| Formula | Case | Functional | Remark | Result |
|---|---|---|---|---|
| ZnEt2 adsorbed on bare In0.5Ga0.5As(110) | molecular adsorption, coverage 0.51 nm⁻² | r²SCAN+rVV10 | the alloy is an ordered stand-in | deformation energy of the surface 0.67 eV; deformation energy of the adsorbate 2.32 eV; interaction energy of the deformed adsorbate and surface -4.17 eV; nonlocal dispersion term of the adsorption energy -0.46 eV |
| gaseous Ta(CF3)Cl4 | name: tetrachloro(trifluoromethyl)tantalum | ωB97M-V without VV10//ωB97X-D3(BJ) | not checked against measurements | mean static electronic polarizability 17.3 Å³ |
| zinc-blende SiGe | C in an interstitial position (C(i)), alloy with ordered site occupancies, energetically preferred defect structure taken separately for each charge | HSE06 | not checked against measurements | change in formation energy at a hydrostatic volume change of -1.5% (charge -1, Fermi level at the valence band top) 67 meV; change in formation energy at a hydrostatic volume change of +1.5% (charge -1, Fermi level at the valence band top) -67 meV; change in formation energy at -2% biaxial strain in the (001) plane in the most favourable orientation (charge -1, Fermi level at the valence band top) -384 meV; change in formation energy at +2% biaxial strain in the (001) plane in the most favourable orientation (charge -1, Fermi level at the valence band top) -490 meV; change in formation energy at -1% strain under uniaxial stress along [110] in the most favourable orientation (charge -1, Fermi level at the valence band top) -188 meV; change in formation energy at +1% strain under uniaxial stress along [110] in the most favourable orientation (charge -1, Fermi level at the valence band top) -120 meV |
| a-InGaZnO (In:Ga:Zn = 5:1:3) | In atom (with a share of the trapped electrons; neighbours O at 2.12, 2.23, 2.25, 2.25 and 2.29 Å; nearest metal Zn at 3.07 Å; 2.61 Å from the defect) at interstitial H (charge -1; as a hydroxyl; nearest metals In at 2.5 Å, In at 2.6 Å, In at 2.6 Å, In at 2.7 Å and Zn at 3.4 Å) | LAK on r²SCAN geometries | such values missed their lab check, which had only other elements; a learned potential made the glass; it may ionize in a larger cell; metals trap two of the electrons, and in HSE06 such forms are almost never as stable as charge +1; includes a lasting rearrangement of the glass; the sign means little, as η is near 1 | quadrupole coupling C_Q of ¹¹⁵In 125 MHz; field-gradient asymmetry η 0.88 |
| a-InGaZnO (In:Ga:Zn = 1:3:6) | O vacancy (charge +1; the missing O was bonded to 1 Ga and 3 Zn; nearest metals Ga at 1.7 Å, Zn at 2.1 Å, Zn at 2.4 Å, Zn at 2.7 Å and Zn at 3.3 Å) | r2SCAN | not checked against measurements; a learned potential made the glass; this form is never the stable one in HSE06 | standard deviation of the whole ESR pattern from In, Ga and H hyperfine splittings 112.0 mT; standard deviation of the whole ESR pattern from In, Ga and H hyperfine splittings (without the nucleus that adds most) 15.6 mT; participation ratio of the spin (as a share of a cell of about 150 atoms) 0.040 |
| grain boundary diffusion of Ge along the Σ5 (310)[001] symmetric tilt grain boundary in fcc Cu | - | RPBE | the same calculation in r2SCAN missed its lab check | segregation energy from its most stable site in bulk Cu (negative if bound) -0.32 eV |
| fluorine substituting for oxygen in amorphous indium gallium zinc oxide (In:Ga:Zn = 3:1:2) | - | HSE06 (relaxed in HSE06) | a learned potential made the glass; not checked against measurements; the sites that gave a value needn't be typical | standard deviation over sites of the reaction energy of filling the O vacancy (from ½F2, charge 0 when empty and +1 when filled, Fermi level at the conduction band minimum) 0.52 eV; standard deviation over sites of the reaction energy of filling the O vacancy (from ½F2, charge +2 when empty and +1 when filled, Fermi level at the conduction band minimum) 0.50 eV |
| one zirconium atom incorporated on the ruthenium sublattice of RuAl at 4.3 Å below the aluminum-terminated (100) face | - | rev-vdW-DF2 | - | height of Zr above the clean surface's top atoms -4.25 Å; displacement of Zr from the lattice site 0.05 Å; distance from Zr to the nearest Al 2.78 Å; distance from Zr to the nearest Ru 2.86 Å; Bader charge of Zr 1.13 e; largest displacement of a host atom 0.24 Å |
| a-Al2O3 with an OH site density of 7.2 sites/nm² | reaction MoOCl4 → MoOCl3* + Cl*, lateral cell area 1.11 nm², under 10 Pa of gas | transition-state theory on r²SCAN+rVV10 | this method missed its lab check on sticking probabilities; includes a surface proton's move; one patch of a glass that a learned potential made; the saddle may be that of another motion; the slab has a lower form; with estimated vibrations | log10 of the prefactor of the reaction from the adsorbed state in s⁻¹ (250 °C) 13.1; log10 of the rate constant of the reaction from the adsorbed state in s⁻¹ (250 °C) 1.2 |
| InGaZnO4 in the amorphous phase | Zn atom (bonded to 3 O; to 4 O without the defect; 2.16 Å from the defect) at an O vacancy holding one H (charge -1; as H on metal; the missing O was bonded to 1 In, 1 Ga and 1 Zn; nearest metals Ga at 1.4 Å, In at 1.7 Å, Zn at 2.2 Å, Zn at 3.3 Å and In at 3.5 Å) | HSE06 on r²SCAN geometries | such values missed their lab check; a learned potential made the glass; metals trap two of the electrons, and in HSE06 such forms are almost never as stable as charge +1 | quadrupole coupling C_Q of ⁶⁷Zn 51.0 MHz |
| the gas-phase reaction SeF → Se + F | - | PBE0-D3(BJ) | - | Se-F distance to the leaving ligand in the reactant 1.737 Å; total Wiberg-Mayer bond order to the leaving ligand 0.87; relaxed force constant of the bond that breaks 450 N/m; Bader charge on the leaving ligand in the reactant -0.59 e; electronic dissociation energy to unrelaxed fragments 333 kJ/mol |
| amorphous Ta50Si20N30 with one Ta atom replaced by Sn | avg. over sites | r2SCAN | not checked against measurements; a learned potential made the glass | substitution energy (against bulk Sn and bulk Ta) 2.67 eV |